Calculated properties

Compound & Space group & System & Method & Remark & Result \\
\hline
Ir & Fm3̄m, cubic & self-supporting film (orientation (110), thickness 1.09 nm), thickness: 8 atomic layers, top-side adsorbate: ordered F at 9.5 atoms/nm², temperature: 300 K, transport direction: [001] & RPBE on rescaled r²SCAN geometries & not checked against measurements; functionals differ widely on its moments & ballistic conductance per unit width G/W 12.4 G₀/nm; area-specific ballistic conductance G_bal/A 0.875 ×10¹⁵ S/m²; ratio of ballistic conductance per cross-sectional area to that of the bulk 0.435; conductivity relative to bulk at the same constant relaxation time 0.190 \\
W & Im-3m & free-standing 0.46 nm thick (111) film, 5 atomic layers, 300 K, current along [1-21] & PBEsol + non-self-consistent spin-orbit coupling on rescaled r²SCAN geometries & not checked against measurements; very sensitive to the Fermi level & ballistic conductance per unit width at E − E_F = -0.2 eV 4.23 G₀/nm; ballistic conductance per unit width at E − E_F = -0.1 eV 3.75 G₀/nm; ballistic conductance per unit width at E − E_F = +0.1 eV 1.23 G₀/nm; ballistic conductance per unit width at E − E_F = +0.2 eV 2.17 G₀/nm \\
NiAl & Pm3̄m, cubic & self-supporting film (orientation (110), thickness 4.05 nm), [001] transport, 20 ML slab, 300 K & RPBE on rescaled r²SCAN geometries & not checked against measurements & ballistic conductance per unit width at E − E_F = -0.2 eV 49.6 G₀/nm; ballistic conductance per unit width at E − E_F = -0.1 eV 48.7 G₀/nm; ballistic conductance per unit width at E − E_F = +0.1 eV 46.5 G₀/nm; ballistic conductance per unit width at E − E_F = +0.2 eV 45.4 G₀/nm \\
CoSi2 & Fm-3m & free-standing 1.24 nm thick (100) film, 9 atomic layers, both faces Si-terminated, with 7.1 H atoms/nm² adsorbed in an ordered layer on the top face, 300 K, current along [001] & r²SCAN & not checked against measurements & ballistic conductance per unit width at E − E_F = -0.2 eV 12.3 G₀/nm; ballistic conductance per unit width at E − E_F = -0.1 eV 12.4 G₀/nm; ballistic conductance per unit width at E − E_F = +0.1 eV 11.6 G₀/nm; ballistic conductance per unit width at E − E_F = +0.2 eV 10.9 G₀/nm \\
Al & Fm3̄m, cubic & self-supporting film (orientation (100), thickness 0.4 nm), [001] transport, 2 ML slab, 300 K & r²SCAN & not checked against measurements & ballistic conductance per unit width at E − E_F = -0.2 eV 9.08 G₀/nm; ballistic conductance per unit width at E − E_F = -0.1 eV 9.10 G₀/nm; ballistic conductance per unit width at E − E_F = +0.1 eV 9.12 G₀/nm; ballistic conductance per unit width at E − E_F = +0.2 eV 9.14 G₀/nm \\
MoSi2 & I4/mmm & free-standing 0.23 nm thick (110) film, 1 atomic layer, 300 K, current along [1-10] & PBEsol on rescaled r²SCAN geometries & not checked against measurements & ballistic conductance per unit width at E − E_F = -0.2 eV 4.45 G₀/nm; ballistic conductance per unit width at E − E_F = -0.1 eV 4.81 G₀/nm; ballistic conductance per unit width at E − E_F = +0.1 eV 5.48 G₀/nm; ballistic conductance per unit width at E − E_F = +0.2 eV 5.40 G₀/nm \\
Al₃Sc & Pm3̄m, cubic & self-supporting film (orientation (111), thickness 0.71 nm), thickness: 3 atomic layers, top-side adsorbate: ordered H at 3.5 atoms/nm², temperature: 300 K, transport direction: [101̄] & r²SCAN & not checked against measurements & ballistic conductance per unit width G/W 3.23 G₀/nm; area-specific ballistic conductance G_bal/A 0.354 ×10¹⁵ S/m²; ratio of ballistic conductance per cross-sectional area to that of the bulk 0.620; conductivity relative to bulk at the same constant relaxation time 0.329 \\
RuAl & Pm3̄m, cubic & self-supporting film (orientation (110), thickness 0.63 nm), thickness: 3 atomic layers, top-side adsorbate: ordered N at 7.9 atoms/nm², temperature: 300 K, transport direction: [001] & PBEsol on rescaled r²SCAN geometries & not checked against measurements & ballistic conductance per unit width at E − E_F = -0.2 eV 8.53 G₀/nm; ballistic conductance per unit width at E − E_F = -0.1 eV 8.74 G₀/nm; ballistic conductance per unit width at E − E_F = +0.1 eV 5.23 G₀/nm; ballistic conductance per unit width at E − E_F = +0.2 eV 5.71 G₀/nm \\
Rh & Fm3̄m, cubic & self-supporting film (orientation (111), thickness 1.1 nm), thickness: 5 atomic layers, top-side adsorbate: ordered N at 8 atoms/nm², temperature: 300 K, transport direction: [101̄] & PBEsol on rescaled r²SCAN geometries & not checked against measurements; functionals differ widely on its moments & ballistic conductance per unit width G/W 22.1 G₀/nm; area-specific ballistic conductance G_bal/A 1.57 ×10¹⁵ S/m²; ratio of ballistic conductance per cross-sectional area to that of the bulk 0.673; conductivity relative to bulk at the same constant relaxation time 0.426; fraction of the adsorbate-free film's ballistic conductance along the same lattice direction 0.820 \\
Pt & Fm3̄m, cubic & self-supporting film (orientation (111), thickness 0.45 nm), [101̄] transport, 2 ML slab, 300 K & r²SCAN on rescaled PBEsol geometries & not checked against measurements & ballistic conductance per unit width at E − E_F = -0.2 eV 11.7 G₀/nm; ballistic conductance per unit width at E − E_F = -0.1 eV 12.3 G₀/nm; ballistic conductance per unit width at E − E_F = +0.1 eV 11.8 G₀/nm; ballistic conductance per unit width at E − E_F = +0.2 eV 9.48 G₀/nm \\
NiSi2 & Fm-3m & free-standing 0.62 nm thick (111) film, 6 atomic layers, both faces Si-terminated and cut 0.78 Å above the next Ni layer, with 8 O atoms/nm² adsorbed in an ordered layer on the top face, 300 K, current along [10-1] & r²SCAN & not checked against measurements & ballistic conductance per unit width at E − E_F = -0.2 eV 2.88 G₀/nm; ballistic conductance per unit width at E − E_F = -0.1 eV 3.00 G₀/nm; ballistic conductance per unit width at E − E_F = +0.1 eV 3.54 G₀/nm; ballistic conductance per unit width at E − E_F = +0.2 eV 4.49 G₀/nm \\
PtAl & P2₁3, cubic & self-supporting film (orientation (110), thickness 0.34 nm), 6-atomic-layer slab, Al-terminated on both sides, unrelaxed spacing of 0.65 Å to the subsurface Al/Pt layer, T = 300 K, transport along [001] & r²SCAN & not checked against measurements & ballistic conductance per unit width at E − E_F = -0.2 eV 4.44 G₀/nm; ballistic conductance per unit width at E − E_F = -0.1 eV 4.48 G₀/nm; ballistic conductance per unit width at E − E_F = +0.1 eV 4.86 G₀/nm; ballistic conductance per unit width at E − E_F = +0.2 eV 4.33 G₀/nm \\